## AuGaS2 in I-42m
r²SCAN results
ρ: 5.747 g/cm³
avg. NN distance r_NN: 2.309 Å
a: 5.388 Å
cell length c: 13.17 Å
average distance from S to its 3 nearest neighbors: 2.342 Å

## AgAlHg2SSe3 in Cm, No. 8
r²SCAN results
ρ: 6.408 g/cm³
avg. NN distance r_NN: 2.433 Å
a: 8.525 Å
lattice parameter b: 8.521 Å
cell length c: 7.111 Å
lattice parameter β (conventional cell): 126.1 °

## ReSSe3Ti in P3m1, No. 156
r²SCAN+D3(BJ) results
ρ: 6.867 g/cm³
avg. NN distance r_NN: 2.490 Å
a: 3.386 Å
cell length c: 12.25 Å
average distance from the Re site to its 6 nearest neighbors: 2.512 Å

## MgScZr4 in Cmmm, No. 65
PBEsol results
ρ: 5.390 g/cm³
avg. NN distance r_NN: 3.046 Å
a: 4.608 Å
lattice parameter b: 14.49 Å
cell length c: 4.007 Å
average distance from the Mg site to its 12 nearest neighbors: 3.207 Å